Computed values

- Si4O5N2 on Si(001), O atom (bonded to 2 Si at 1.61 to 1.62 Å with an angle of 163°; 2.7 Å from the defect's centre; 0.6 Å into the amorphous Si4O5N2 from the interface) at a regular Si-Si bond with added O (charge 0; 0.9 Å into the Si from the interface) in a stack: HSE06 ΔSCF (remark: atoms' shifts narrowly missed their lab check; one small model of the interface) core-level O 1s binding-energy shift (relative to the mean line inside the amorphous Si4O5N2 without the defect) -0.74 eV
- amorphous InGaZnO4, O atom (of those within 4 Å) whose 1s level changes most at interstitial H (charge -1): LAK ΔSCF on r2SCAN geometries (remark: not checked against measurements; a learned potential made the glass; without the cell's charged background, about 0.2 eV higher per unit of positive charge; some sites aren't minima in HSE06; some sites include a lasting rearrangement of the glass; most sites probably have a lower form) core-level O 1s binding-energy shift (relative to its element's mean in the defect-free film, mean over the 4 sites where it's bonded to 1 In and 2 Ga) 0.31 eV, core-level O 1s binding-energy shift (relative to its element's mean in the defect-free film, mean over the 5 sites where it's bonded to 1 In, 1 Ga and 1 Zn) -0.35 eV
- bare cubic TaN(100), distorted, O atom (bonded to C, and to Ta of the surface) of intact adsorbed CF3COOH, coverage 0.65 per nm²: PBEsol ΔSCF on r2SCAN+rVV10 geometries (remark: not checked against measurements; the thin slab distorts; the surface is metastable, as it has a lower form; the slab is probably too thin, so it may be 0.4 eV off) core-level O 1s binding-energy shift (relative to O bonded to C in gaseous CF3COOH, after adding the adsorbate-free surface's work function) -4.74 eV
- Al2O3 on InGa3Zn2O8 (both amorphous), O atom (bonded to 1 H at 0.99 Å, 1 Al at 1.79 Å and 1 Ga at 2.04 Å; bonded to the added H; 0.8 Å into the amorphous InGa3Zn2O8 from the interface) at interstitial H (charge +1; 1.6 Å into the amorphous InGa3Zn2O8 from the interface) in a stack: HSE06 ΔSCF (remark: atoms' shifts narrowly missed their lab check; one small model of the interface) core-level O 1s binding-energy shift (relative to the same atom without the defect) 1.95 eV
- amorphous InGaZnO_x (In/Ga/Zn molar ratio 1/1/2), O atom (neighbours Ga at 1.83 Å (which has 4 O), Zn at 1.89 Å (3 O), In at 2.11 Å (5 O); 3.67 Å from the defect) at an O vacancy (charge +2; the missing O was bonded to 1 In and 2 Zn; nearest metals Zn at 2.0 Å, Zn at 2.4 Å, In at 2.7 Å, Ga at 3.1 Å and Ga at 3.5 Å): LAK ΔSCF on r2SCAN geometries (remark: not checked against measurements; a learned potential made the glass; without the cell's charged background, about 0.2 eV higher per unit of positive charge) core-level O 1s binding-energy shift (relative to its element's mean in the defect-free film) 0.41 eV
- nitrided SiO2 on the polar faces of 4H-SiC, O atom (bonded to 2 Si at 1.59 to 1.60 Å with an angle of 138°; 4.8 Å from the defect's centre; 5.1 Å into the amorphous SiO2 from the interface at the Si face (0001) of 4H-SiC) at an O vacancy (charge 0; 2.3 Å into the amorphous SiO2 from the interface at the C face (000-1) of 4H-SiC) in a stack: HSE06 ΔSCF (remark: atoms' shifts narrowly missed their lab check; one small model of the interface) core-level O 1s binding-energy shift (relative to the same atom without the defect) -0.01 eV
- amorphous InGaZnO_x (In/Ga/Zn molar ratio 3/2/1), O atom (neighbours Ga at 1.91 Å (which has 3 O), In at 2.20 Å (6 O), In at 2.25 Å (6 O), In at 2.27 Å (6 O); 2.53 Å from the defect) at an O vacancy with one H 2.0 Å away (charge -1; as H on metal; the missing O was bonded to 3 In and 1 Ga; the metals nearest to the vacant site are Ga at 1.8 Å, In at 1.8 Å, In at 2.2 Å, In at 2.4 Å and Ga at 3.8 Å): HSE06 ΔSCF on r2SCAN geometries (remark: not checked against measurements; a learned potential made the glass; it may ionize in a larger cell; metals trap two of the electrons, and in HSE06 such forms are almost never as stable as charge +1; without the cell's charged background, about 0.2 eV higher per unit of positive charge) core-level O 1s binding-energy shift (relative to its element's mean in the defect-free film) -0.16 eV
- In-Zn-O in the amorphous phase (In:Zn at. ratio 1:1), O atom (neighbours Zn at 1.95 Å (which has 4 O), In at 2.07 Å (5 O), In at 2.13 Å (5 O); 3.56 Å from the defect) at an O vacancy (charge 0; the missing O was bonded to 1 In and 3 Zn; nearest metals In at 1.5 Å, Zn at 1.9 Å, Zn at 2.2 Å, Zn at 2.9 Å and Zn at 3.3 Å): LAK ΔSCF on r2SCAN geometries (remark: not checked against measurements; a learned potential made the glass) core-level O 1s binding-energy shift (relative to its element's mean in the defect-free film) -0.42 eV
- HfO2 on In3GaZn2O8 (both amorphous), O atom (bonded to 1 Ga at 1.84 Å and 2 Hf at 2.07 to 2.25 Å; 2.6 Å from the defect's centre; 0.7 Å into the amorphous HfO2 from the interface) at an O vacancy (charge +2; 0.5 Å into the amorphous In3GaZn2O8 from the interface) in a stack: PBEsol ΔSCF on HSE06 geometries (remark: atoms' shifts narrowly missed their lab check; one small model of the interface; includes a wider rearrangement of the stack) core-level O 1s binding-energy shift (relative to the mean line inside the amorphous HfO2 without the defect) 0.71 eV, initial-state part of the O 1s shift (relative to the mean line inside the amorphous HfO2 without the defect) 0.68 eV, final-state (screening) part of the O 1s shift (relative to the mean line inside the amorphous HfO2 without the defect) 0.03 eV
- amorphous In-Ga-Zn oxide (In:Ga:Zn = 1:2:1), O atom (neighbours Ga at 1.82 Å (which has 4 O), Ga at 1.89 Å (4 O), Ga at 2.23 Å (5 O); 3.09 Å from the defect) at an O vacancy holding one H (charge -1; as H on metal; the missing O was bonded to 1 In and 2 Zn; nearest metals Zn at 1.7 Å, Zn at 1.9 Å, In at 2.3 Å, Ga at 3.3 Å and Ga at 3.7 Å): HSE06 ΔSCF on r2SCAN geometries (remark: not checked against measurements; a learned potential made the glass; metals trap two of the electrons, and in HSE06 such forms are almost never as stable as charge +1; without the cell's charged background, about 0.2 eV higher per unit of positive charge) core-level O 1s binding-energy shift (relative to its element's mean in the defect-free film) 0.51 eV
- HfO2 on In2O3 (both amorphous), O atom (bonded to 4 In at 2.09 to 2.30 Å; 3.8 Å from the defect's centre; 4.8 Å into the amorphous In2O3 from the interface) at an O vacancy (charge +2; 2.6 Å into the amorphous In2O3 from the interface) in a stack: HSE06 ΔSCF (remark: atoms' shifts narrowly missed their lab check; one small model of the interface; includes a wider rearrangement of the stack) core-level O 1s binding-energy shift (relative to the same atom without the defect) 1.00 eV
- amorphous In-Ga oxide (In:Ga = 1:2), O atom (neighbours Ga at 1.87 Å (which has 5 O), Ga at 2.06 Å (5 O), In at 2.24 Å (5 O), In at 2.51 Å (6 O)), defect-free, quenched sample 5: r2SCAN ΔSCF (remark: not checked against measurements; a learned potential made the glass) core-level O 1s binding-energy shift (relative to its element's mean in the defect-free film) -0.24 eV
- HfO2 on Al2O3 (both amorphous), O atom (bonded to 3 Al at 1.77 to 1.92 Å; 4.6 Å from the defect's centre; 2.5 Å into the amorphous Al2O3 from the interface) at an O vacancy (charge +2; 0.1 Å into the amorphous Al2O3 from the interface) in a stack: HSE06 ΔSCF (remark: atoms' shifts narrowly missed their lab check; one small model of the interface; includes a wider rearrangement of the stack; atoms move off their sites; a lower structure may be missing) core-level O 1s binding-energy shift (relative to the same atom without the defect) 1.20 eV
- In-Zn-O in the amorphous phase (In:Zn at. ratio 2:1), O atom (of a hydroxyl; neighbours Zn at 1.99 Å (which has 4 O), In at 2.30 Å (6 O), In at 2.46 Å (6 O); H at 0.983 Å; 0.98 Å from the defect) at interstitial H (charge +1; as a hydroxyl; nearest metals Zn at 2.4 Å, Zn at 2.6 Å, In at 2.7 Å, In at 2.9 Å and In at 2.9 Å): LAK ΔSCF on r2SCAN geometries (remark: a learned potential made the glass; without the cell's charged background, about 0.2 eV higher per unit of positive charge) core-level O 1s binding-energy shift (relative to its element's mean in the defect-free film) 1.99 eV
- low-cristobalite SiO2 (101) facet terminated by single silanols at 4.9/nm², O atom (in a molecule with no bond to the surface; bonded to B and C; accepting an H bond from O; one of 3 alike) of intact adsorbed B(OEt)3, surface concentration Γ = 0.61 nm⁻²: r2SCAN ΔSCF on r2SCAN+rVV10 geometries (remark: not checked against measurements) core-level O 1s binding-energy shift (relative to O bonded to B and C in gaseous B(OEt)3) 0.87 eV, initial-state part of the O 1s shift (relative to O bonded to B and C in gaseous B(OEt)3) 1.58 eV, final-state (screening) part of the O 1s shift (relative to O bonded to B and C in gaseous B(OEt)3) -0.71 eV
- non-crystalline In2O3, O atom (of a hydroxyl; neighbours In at 2.22 Å (which has 5 O), In at 2.30 Å (6 O), In at 2.38 Å (6 O); H at 0.980 Å; 0.98 Å from the defect) at interstitial H (charge +1; as a hydroxyl; nearest metals In at 2.4 Å, In at 2.6 Å, In at 2.7 Å, In at 2.9 Å and In at 3.0 Å): r2SCAN ΔSCF (remark: a learned potential made the glass; without the cell's charged background, about 0.2 eV higher per unit of positive charge) core-level O 1s binding-energy shift (relative to its element's mean in the defect-free film) 1.57 eV